Computed values

HSE predicts that RbMgCl3 [P63/mmc] has a theoretical band gap of 6.27 eV.